DFT results

We ran HISS on gold replacing platinum in Pt3V [No. 194] (1 in 18) (remark: doubtful: the cells may be in different spin or electronic states, so their differences needn't come from the stated change) and found that its density of states within about 0.4 eV of the Fermi level is 0.459 states/eV per atom, its spin polarisation near the Fermi level is 26.00 %, its net spin moment of the cell is 9.437 μB and its largest spin moment on one atom is 1.958 μB.

When Sr2InAs2 [Cc] is calculated with PBEsol, the density of states within about 0.4 eV of the Fermi level is 0.291 states/eV per atom.

When tin replacing silicon in Fe3C-type Pt3Si (1 in 8) is calculated with r2SCAN, the density of states within about 0.4 eV of the Fermi level is 0.289 states/eV per atom.

We ran WC on neutral antisite platinum on the iron sublattice in FeNi3Pt4 [No. 139] (32-atom cell) and found that its density of states within about 0.4 eV of the Fermi level is 1.246 states/eV per atom, its spin polarisation near the Fermi level is -35.45 %, its net spin moment of the cell is 23.76 μB and its largest spin moment on one atom is 3.212 μB.

When Ti4PdAu [P4/mmm] is calculated with r2SCAN+SOC, the density of states within about 0.4 eV of the Fermi level is 0.689 states/eV per atom.

When lithium replacing copper in Cu4Si4Y3 [No. 12] (1 in 12) is calculated with HSE06, the density of states within about 0.4 eV of the Fermi level is 0.179 states/eV per atom.

We ran HSE03 on PdSnZr [No. 194] and found that its density of states within about 0.4 eV of the Fermi level is 0.566 states/eV per atom.

We ran PBEsol on Cu2Pt2NiAl5 [Amm2] and found that its density of states within about 0.4 eV of the Fermi level is 0.285 states/eV per atom and its highest zone-centre vibration of the computed cell is 349.2 cm⁻¹.

We ran HSE06 on Au substituting for Cu in Ca2Pt3CuGa4 [P-4m2] (1 in 4) and found that its density of states within about 0.4 eV of the Fermi level is 0.373 states/eV per atom.

When Y8Si5As [I-4] is calculated with GAM, the density of states within about 0.4 eV of the Fermi level is 0.590 states/eV per atom.

We ran LDA on CuLaO3 [No. 167] and found that its density of states within about 0.4 eV of the Fermi level is 0.274 states/eV per atom.

We ran MS2 on Sn substituting for Fe (next to 8 Fe) in Fe11Si5 [Pm-3m] (9.09% Sn) and found that its density of states within about 0.4 eV of the Fermi level is 0.313 states/eV per atom, its spin polarisation near the Fermi level is 71.34 %, its net spin moment of the cell is 8.021 μB and its largest spin moment on one atom is 2.807 μB.